Calculated properties

With one-shot HSE06 on r2SCAN+rVV10 orbitals and geometries, we obtain for an isolated slab with 6 metal-atom layers built from bulk ferroelectric Pca21 ZrO2 in the (111) orientation (polar axis along c, 1×2 cell of 92 Å² with 2 La on Zr sites in the middle layers, 1 O vacancy, and 2 each of OH⁻ added on the positive face and H⁺ on the negative face) (remark: not checked against measurements; sensitive to the arrangement of H; the k-mesh can miss a band edge) an ionisation energy E_I on the P+ side of 6.52 eV, an IP (P⁻ surface) of 7.05 eV, an electron affinity of the positive polar surface of 1.62 eV, an E_ea (negatively polarised face) of 2.15 eV and a calculated band gap (counting any surface states) of 4.90 eV. Calculations on a free-standing (001) film of 2 cation layers cut from polar orthorhombic (Pca21) ZrO2 (polar axis c, with 2 H2O taken up on each face per 27 Å² cell) with HSE06 on r2SCAN+rVV10 geometries (remark: this method missed its lab check; it may have no barrier to the lower form; sensitive to the arrangement of H; only metastable; the k-mesh can miss a band edge) yield an IP (bulk VBM, P⁺ surface) of 6.44 eV and an IP (bulk VBM, P⁻ surface) of 6.76 eV.